Crystal; Symmetry; System; Theory; Remark; Specific surface energy [J/m2]; observed
α-FeSi2; -; (001) surface plane, 20.4 Å thick layer; HSE06; doubtful: it includes the strain energy of another functional's geometry; 2.4; -
hexagonal HfGe2; P6_222, hexagonal; (0001) surface plane, 7.0 Å thick layer; r2SCAN+SOC; doubtful: it includes the strain energy of another functional's geometry; 1.7; -
In3Al2AsSb4; C2; (100) surface, 19.8 Å film; r2SCAN+SOC; doubtful: it includes the strain energy of another functional's geometry; 0.7; -
monoclinic ZnInScSe3; P2_1/m, monoclinic; (001) surface plane, 9.7 Å thick layer; PBEsol; -; 0.4; -
tetragonal ordered CoGa0.8Al0.2; P4/mmm, tetragonal; (110) surface plane, 4.0 Å thick layer; PET-OMat-S (machine-learned potential); -; 1.6; -
orthorhombic HgCu2GeS2Se2; Fmm2, orthorhombic; (110) surface plane, 8.4 Å thick layer; PBEsol; -; 0.6; -
tetragonal ordered Mg0.4Cd0.2Zn0.4Te; I-4m2, tetragonal; (100) surface plane, 6.7 Å thick layer; r2SCAN; -; 0.3; -
bct Sn; I4/mmm, tetragonal; (001) surface plane, 6.7 Å thick layer; PBEsol; -; 0.4; Sn (I41/amd): mean surface energy = 0.685 J/m² (solid-vapour, at the melting point)
monoclinic ZnPdLa2; P2_1/m, monoclinic; (010) surface plane, 9.2 Å thick layer; PET-MAD-S 1.6 (machine-learned potential); -; 1.0; -
tetragonal FeHfGe; I4/mmm, tetragonal; (001) surface plane, 6.6 Å thick layer; PBEsol; -; 1.5; -
NpPt; Cmcm; (010) surface, 15.4 Å film; r2SCAN; doubtful: it includes the strain energy of another functional's geometry; 1.1; -
Y3Si; Pnma; (010) surface, 4.5 Å film; r2SCAN; -; 1.2; -